DFT results

We ran r2SCAN on V_O near the SiO2/4H-SiC interface, polar (0001) and (000-1) faces (0.9 Å into the amorphous SiO2 from interface 1, the Si face, (0001), of 4H-SiC against SiO2, at a site bonded to 2 Si) (remark: one site in one model; one charge is only metastable; the same calculation in HSE06 missed its lab check) and found that its (+2/0) charge transition level above the VBM of 4H-SiC is -0.13 eV and its (+1/0) charge transition level above the VBM of 4H-SiC is -0.57 eV.